1. CsRbCd2SbAs (P1): DFT-HSE06 volume 33.8 Å³/atom
2. Cs₂ZrSe₃ (cesium zirconium selenide) (Cmcm, no. 63), neutral interstitial oxygen (Oᵢ), supercell of 24 atoms: MGGAC theoretical widest gap near the Fermi level 2.193 eV, theoretical gap between filled and empty levels 2.193 eV
3. Ta-Fe-Co compound Ta₄FeCo (I422, no. 97), neutral missing cobalt atom (V_Co), 24-atom cell, chemical potentials of the pure elements: DFT-HSE06 (remark: doubtful: it includes the strain energy of another functional's geometry) formation energy 2.40 eV
4. shcherbinaite (vanadium pentoxide), bromine atom occupying an oxygen lattice site (Br_O) (1-fold site), substitution level 1/20: MS-B86bl (remark: doubtful: it includes the strain energy of another functional's geometry) substitution energy 1.55 eV
5. Al5P4Sb (I-4), neutral Sb vacancy, 40-atom cell, from the pure elements: DFT-HSE06 formation energy 4.01 eV
6. (010) Cd₃Se₂Te surface (Cc, no. 9), slab thickness = 7.6 Å: vdW-DF-cx electron affinity 4.34 eV
7. Rh-Ni-Zn compound Rh₂NiZn₃ (P4/mmm, no. 123): DFT-PBEsol theoretical band gap 0.00 eV
8. La2IrAg (R-3m), (11-20) surface, 8.4 Å film: r2SCAN+SOC work function 3.20 eV
9. Ca2AsH (P4/nmm): SevenNet-l3i5 (machine-learned potential) shear modulus (Hill average) 22.51 GPa, Young's modulus (Hill average) 57.48 GPa, elastic constant C11 67.99 GPa, elastic constant C12 39.34 GPa, elastic constant C13 14.41 GPa, elastic constant C33 116.2 GPa
10. BaZnCl4 (Pbcn), (001) surface, 10.2 Å film: vdW-DF2 theoretical band gap 4.48 eV
11. Ba₃CaZn₂N₂Sb₂ (Pm, no. 6): DFT-r2SCAN hole mass (harmonic mean over directions) 0.240 m_e, energy of mixing from Ca2ZnNSb and Ba2ZnNSb in the P21/m structure 17.57 meV/atom
12. BaInCrF6 (P3m1), Hg substituting for In, 1 in 6: DFT-PBEsol (remark: doubtful: the cells may be in different spin or electronic states, so their differences needn't come from the stated change) net spin moment of the cell 17 μB
13. Pt-Pd-Ga compound Pt₁₂Pd₃Ga (P4/mmm, no. 123), neutral palladium on the platinum site (Pd_Pt) (site 3 of 5), 32-atom cell, chemical potentials of the pure elements: TM (remark: doubtful: it includes the strain energy of another functional's geometry) formation energy 0.00 eV
14. Ba₂Sr₄Bi₃O₂ (barium strontium bismuth oxide) (I4/mmm, no. 139), (101) facet, slab thickness = 14.9 Å: DFT-HSE06 (remark: doubtful: it includes the strain energy of another functional's geometry) surface energy 0.51 J/m2
15. Sr₂CaTaO₆ (strontium calcium tantalum oxide) (P2₁/c, no. 14), yttrium atom occupying a calcium lattice site (Y_Ca), substitution level 1/4: vdW-DF-cx density of states within about 0.4 eV of the Fermi level 0.891 states/eV per atom
16. In2GaTeSe2 (P3m1): TPSS (remark: doubtful: it includes the strain energy of another functional's geometry) formation energy -0.43 eV/atom
17. GaAl2AsSb2 (Cm), (010) surface, 6.4 Å film: N12 surface energy 0.54 J/m2
18. In₂GaAl₂As₅ (indium gallium aluminum arsenide) (Imm2, no. 44), (010) facet, slab thickness = 6.2 Å: r2SCAN+D4 electron affinity 4.76 eV
19. KZnP, (11-20) film, about 10 Å thick (on the ordered crystal's own axes), with Na for the outermost K: HISS electron affinity 2.23 eV
20. Y-V-Ir-Rh compound Y₂VIr₂Rh (C2/m, no. 12): DFT-r2SCAN formation energy -0.87 eV/atom
21. NaFeP (sodium iron phosphide) (P4/nmm, no. 129): HLE17 density of states within about 0.2 eV of the Fermi level 0.336 states/eV per atom
22. ZrP (R3m), Sb substituting for P (site 2 of 2), 1 in 14: DFT-PBEsol density of states within about 0.4 eV of the Fermi level 0.329 states/eV per atom
23. SrSnGeO₅ (C2/c, no. 15), neutral missing tin atom (V_Sn), 32-atom cell, chemical potentials of the pure elements: DFT-HSE06 (remark: doubtful: it includes the strain energy of another functional's geometry) formation energy 12.62 eV
24. perovskite Ti₃AlC, niobium atom occupying a titanium lattice site (Nb_Ti), substitution level 1/24: DFT-PBEsol density of states within about 0.4 eV of the Fermi level 0.677 states/eV per atom
25. Zr-Pd-Au compound ZrPd₂Au (I4/mmm, no. 139), (100) facet, slab thickness = 6.0 Å: PBEsol+DMFT largest lasting moment of a d shell in the paramagnet 0.012 μB, largest instantaneous moment of a d shell 0.739 μB, mass enhancement of the quasiparticles 1.009
26. Nb₃VTe₈ (niobium vanadium telluride), two-dimensional (2D) nanosheet: DFT-HSE06 (remark: not the ground state; doubtful: this k-mesh is coarse for a metal) work function 4.89 eV
27. Ti-Ir compound TiIr (Cmcm, no. 63): r2SCAN+SOC (remark: doubtful: it includes the strain energy of another functional's geometry) formation energy -0.95 eV/atom
28. La-Ni-Cu-Ga compound LaNiCuGa (R3m, no. 160): DFT-HSE06 theoretical band gap 0.00 eV
29. (100) Zn₅SSe₂Te₂ surface (I4̄m2, no. 119), slab thickness = 4.1 Å: DFT-PBEsol ionization potential 5.17 eV
30. Ti3VSi2Ge2 (Pmmm), neutral Ge vacancy, 32-atom cell, from the pure elements: DFT-PBEsol formation energy 2.27 eV
31. Zr₄N₅ (zirconium nitride) (I4/m, no. 87): MS0 density of states within about 0.2 eV of the Fermi level 0.189 states/eV per atom
32. Nb2WGe2 (P4/mbm): DFT-PBEsol formation energy -0.28 eV/atom